First-principles data

reaction Ir(EtCp)(CO)2* → Ir(EtCp)(CO)* + CO* on Ir(111) precovered with 1.9 (EtCp) per nm², in-plane cell area 1.61 nm²
functional: harmonic transition-state theory on r²SCAN+rVV10//rev-vdW-DF2
remark: the same calculation in rev-vdW-DF2 missed its lab check on clean surfaces' barriers; an adsorbate's ring lies on the surface, and has nearly left its metal; may be too fast, as any rise to the separated fragments isn't counted
log10 k_fwd (s⁻¹) at 200 °C: 9.7
log10 k_fwd (s⁻¹) at 300 °C: 10.4
log10 k_fwd (s⁻¹) at 400 °C: 10.8

amorphous In-Ga-Zn oxide (In:Ga:Zn = 1:3:6), Ga atom (bonded to 4 O; 3.50 Å from the defect) at an O vacancy (charge +2; the missing O was bonded to 1 Ga and 3 Zn; nearest metals Zn at 2.0 Å, Zn at 2.1 Å, Zn at 2.1 Å, Ga at 2.5 Å and Zn at 3.2 Å)
functional: HSE06 on r²SCAN geometries
remark: such values missed their lab check; a learned potential made the glass
⁷¹Ga C_Q: 13.7 MHz

individual Ni atom on the (0001) surface of Mg
functional: RPBE
remark: the same calculation in r2SCAN+rVV10 missed its lab check on metal adatoms; the adatom is metastable, as it's lower once it enters or rearranges the surface
adsorption energy relative to the free atom (negative = bound): -2.836 eV

freestanding (001)-oriented monoclinic Hf0.5Zr0.5O2 (P21/c) thin film with a thickness of 6 cation layers, 3 H2O adsorbed on each side of the slab per 27 Å² cell, alternating Hf and Zr cation planes
functional: r²SCAN+rVV10
remark: not checked against measurements; some molecules are loosely bound and turn easily; sensitive to the arrangement of H
percent change in the distance between cation planes 1 and 2 with respect to the bulk (counting from the side with the higher vacuum level): 0.9 %
percent change in the distance between cation planes 2 and 3 with respect to the bulk (counting from the side with the higher vacuum level): -0.1 %
percent change in the distance between cation planes 3 and 4 with respect to the bulk (counting from the side with the higher vacuum level): -0.2 %
percent change in the distance between cation planes 4 and 5 with respect to the bulk (counting from the side with the higher vacuum level): -0.9 %
percent change in the distance between cation planes 5 and 6 with respect to the bulk (counting from the side with the higher vacuum level): -1.5 %

AlClI2 adsorbed on Al/Cu-terminated η2-CuAl(001) (axes b < c < a)
functional: rev-vdW-DF2
remark: this method missed its lab check on binding energies
ΔG of adsorption at 200 °C and a pressure of 10 Pa, harmonic adsorbate model: -1.09 eV
ΔG of adsorption at 300 °C and a pressure of 10 Pa, harmonic adsorbate model: -0.82 eV
ΔG of adsorption at 400 °C and a pressure of 10 Pa, harmonic adsorbate model: -0.56 eV

single Nb adatom on clean TaC(100)
functional: transition-state theory on r²SCAN+rVV10
remark: this method missed its lab check on barriers
single-path hopping rate in the most favorable direction at 25 °C: 2e+07 s⁻¹
single-path hopping rate in the most favorable direction at 100 °C: 2e+08 s⁻¹
single-path hopping rate in the most favorable direction at 250 °C: 2.6e+09 s⁻¹
single-path hopping rate in the most favorable direction at 400 °C: 1.1e+10 s⁻¹

V_O with added F near the a-La2O3/a-SiO2 interface, z = 0.3 Å into amorphous SiO2, with z = 0 at interface 1
functional: r2SCAN
remark: one site in one model; not checked against measurements
fluorine binding energy (positive when bound, relative to the free atom) for a charge-conserving reaction at q = +1: 7.08 eV
fluorine binding energy (positive when bound, relative to the free atom) for a charge-conserving reaction at q = 0: 4.94 eV
dissociation energy for release of a free F atom, E_F = E_VBM of a-La2O3: 5.09 eV
fluorine binding energy (positive when bound, relative to the free atom) for a midgap Fermi level in amorphous La2O3: 6.81 eV

second transition state in the aqueous oxidation of the Si-H bond of Si(OH)3-H by ClO⁻, 3 further explicit waters, etchant at 1 mol/L, multistep oxidation; at this point: H-O forms, Si-H breaks and O-Cl breaks
functional: ωB97M-V/SMD//B3LYP-D4
Si-H WBO (bond to leaving group): 0.56
q_IAO(central Si): 1.69 e
charge of the departing H atom in the intrinsic atomic orbital basis: -0.21 e

bare Ru(0001), band of the scissor of CH2 bonded to C and three Ru (one mode per cell) at the reacting site before the step ZnEt* → Zn* + Et* (earlier: ZnEt2 dissociates at its bond to Et), 1.0 nm² cell
functional: r²SCAN+rVV10
remark: such values missed their lab check in r2SCAN+rVV10
harmonic frequency ω: 1189 cm^-1
harmonic freq. (deuterated, H → D): 834 cm^-1

theta-Al2O3, pair made of H at an interstitial site and Al-site Hf, charge +1, spin 1/2, on the Al site with 6 O at a mean 1.93 Å, about Cs symmetry, nucleus: O with 2 Al at 1.77 to 1.82 Å and 1 Hf at 2.02 Å, 2.4 Å from the atom with the most spin, mean of 2 alike
functional: r²SCAN on HSE06 geometries
remark: this charge is never the stable one; in a test radical the isotropic part was over 25% off the all-electron value
¹⁷O A_iso: -47.8 MHz
axial component of the ¹⁷O hyperfine tensor, (A∥ − A_iso)/2: -10.2 MHz

clean silver (111) surface, ordered monolayer of the thiol C12H23F3S (R-SH → RS* + ½ H2, R = 12,12,12-trifluorododecyl), coverage 4.63 molecules nm⁻², 1 per surface cell
functional: optB88-vdW on rev-vdW-DF2 geometries
remark: not checked against measurements; without the metal adatoms that real thiolates bind
energy of reaction per attached molecule starting from the unfunctionalised substrate and the gas (negative if downhill): -2.15 eV

Mg3CdTe4 [P-43m], Si on Mg's site, an ordered alloy
functional: HSE06
remark: spin-orbit coupling matters here, and is left out; a charge may not be stable; the host's gap may be too narrow
(2+/+) CTL above the VBM: 1.29 eV
(2+/+) CTL below the CBM: 1.46 eV
(+/0) CTL above the VBM: 1.50 eV
(+/0) CTL below the CBM: 1.26 eV

C1 Zr1 [Fm-3m], interstitial Ni diffusion
functional: HSE06 on r²SCAN geometries
remark: not checked against measurements; a hybrid on so coarse a k-mesh is unreliable in a metal
3D migration barrier: 1.03 eV

bare Si(100), with buckled dimers (p(2×2)), Mo atom (in ClMoO2; bonded to 2 O and Cl, and to Si of the surface) of reacted MoO2Cl2 (split into ClMoO2 (on Si) and Cl (on Si)), coverage 0.85 per nm²
functional: PBEsol ΔSCF on r²SCAN+rVV10 geometries
remark: its lab check passed, but had no case like this; its calibration, in a metal, may not carry over; other products may be lower; less sure, as electrons probably drifted into a level that the hole pulls down; about the mean of a spin-split line; less sure for a transition metal in a compound
binding energy E_b of the molybdenum 3d5/2 level with respect to the vacuum level of the surface without adsorbates (calibrated to one measured line): 234.13 eV

monoclinic ZrO2 [P21/c], pair made of Zr-site Nb and Zr-site Hf, charge -1, spin 1, about C1 symmetry, nucleus: O with 3 Zr at 2.13 to 2.24 Å and 1 Nb at 2.21 Å, 2.21 Å from the atom with the most spin
functional: PBEsol on HSE06 geometries
¹⁷O A_iso: 1.00 MHz
axial component of the ¹⁷O hyperfine tensor, (A∥ − A_iso)/2: -2.40 MHz
¹⁷O quadrupole coupling constant: -1.23 MHz
local spin population from Voronoi analysis: 0.060 electrons

silylation channel of the gas-phase CoCl2 + SiH2Cl2 reaction leading to Co(SiHCl2)Cl + HCl
functional: transition-state theory with Eckart tunneling on ωB97M-V//ωB97X-D3(BJ)
remark: not checked against measurements
log10 of the fraction of collisions leading to reaction at 100 °C (high-pressure limit): -21.4
log10 of the fraction of collisions leading to reaction at 200 °C (high-pressure limit): -17.6
log10 of the fraction of collisions leading to reaction at 300 °C (high-pressure limit): -15.1
log10 of the fraction of collisions leading to reaction at 400 °C (high-pressure limit): -13.3

PH3 adsorbed on 4H-SiC(000-1), with one H on each top C atom, coverage 1.02 per nm², intact
functional: r²SCAN+rVV10
net atoms-in-molecules (Bader) charge on the adsorbate: 0.00 e
ΔE_vac on adsorption: -0.05 eV

α-cristobalite SiO2(101) with a single-silanol surface concentration of 4.9 × 10¹⁴ cm⁻², reaction Y-O-H* + TiCl4 → Y-O-TiCl3* + HCl (next cycle's ligand exchange; following O-H* + YCp3 → O-Y(C5H5)2* + CpH and then O-Y(C5H5)2* + H2O → O-Y(C5H5)(OH)* + CpH and then O-Y(C5H5)(OH)* + H2O → O-Y(OH)2* + CpH; the grafted Y is bonded to three O and one OH of the surface), in-plane supercell area of 1.63 nm²
functional: HSE06-D3(BJ)//r²SCAN+rVV10
remark: not checked against measurements; a surface group had already gained or lost an atom, unlike in the equation; the starting fragment isn't quite the equation's
reactant adsorption energy (negative if bound): -2.07 eV
energy of the separated products relative to the separated reactants: -1.11 eV
net energy change from isolated reactants to isolated products at the most favorable site examined: -1.23 eV
energy of reaction with all products still adsorbed, relative to the isolated reactants: -1.51 eV
desorption energy of the gaseous byproduct: 0.40 eV

reactant complex of the gas-phase abstraction Cu(P(CH3)3)Cp + CH3 → Cu(P(CH2)(CH3)2)Cp + CH4, S = 1/2
functional: r²SCAN-D4//ωB97X-D3(BJ)
remark: not checked against measurements
298 K enthalpy referenced to the isolated reactants: -5.5 kJ mol⁻¹

amorphous In2O3, O atom (bonded to 4 In; 2.97 Å from the defect) at an O vacancy (charge +2; the missing O was bonded to 4 In; nearest metals In at 2.2 Å, In at 2.6 Å, In at 2.7 Å, In at 2.8 Å and In at 3.6 Å)
functional: r2SCAN
remark: such values missed their lab check; a learned potential made the glass; includes a lasting rearrangement of the glass
¹⁷O C_Q: -1.83 MHz
electric-field-gradient (EFG) asymmetry η: 0.35

near-interface oxygen vacancy in a-HfO2/a-In2O3, 3.7 Å deep in the a-In2O3 layer measured from interface 1, bonded to 3 In
functional: HSE06
remark: one site in one model; one charge is only metastable; the glass itself may hold the carrier; a lower structure may be missing; this method missed its lab check; includes rebonding
vertical transition level relative to the a-In2O3 valence band maximum, q = +1 → +2: 1.40 eV
reorganization energy in the final charge state, q = +1 → +2: 1.06 eV
configuration coordinate displacement ΔQ for the +2/+1 transition: 11.6 amu^½ Å

amorphous InGaZnO4 with 6.9 OH per nm², band of the O-H stretch of hydrogen-bonded OH bonded to Ga and In (one mode per cell) at the reacting site after the step O-AlCl2* + H2O → O-AlCl(OH)* + HCl (earlier: AlCl3 monomer binds at O-H and loses Cl as HCl), 1.2 nm² cell
functional: PBEsol
remark: not checked against measurements; one small patch, and a learned potential made the glass; the product may have lower forms; rough, from few k-points
in-plane IR intensity per cell (x + y): 2600 km/mol

hydroxylated wurtzite ZnO(0001) (5.6 bridging OH/nm²), I atom (bonded to Si) of intact adsorbed SiH2I2, adsorbed at an areal density of 0.92/nm²
functional: r²SCAN ΔSCF on r²SCAN+rVV10 geometries
remark: not checked against measurements; the slab has an unscreened polarization field; at best metastable, as a reacted form is lower; a bond of the surface opens
I 3d5/2 BE shift (reference: I attached to Si in SiH2I2 vapor): -3.33 eV
I 3d5/2 binding-energy shift excluding final-state relaxation, relative to I bound to Si in gaseous SiH2I2: -1.76 eV
final-state contribution to the I 3d5/2 core-level shift relative to I bonded to Si in gas-phase SiH2I2: -1.57 eV

ferroelectric orthorhombic HfO2, O-site N, 3-fold Hf-coordinated O site, mean distance 2.10 Å, total magnetic moment 1 μB for q = 0 and 0 μB for q = -1, metastable configuration for q = -1
functional: DD-r²SCAN
(0/-) CTL above the VBM: 2.83 eV
(0/-) CTL below the CBM: 4.04 eV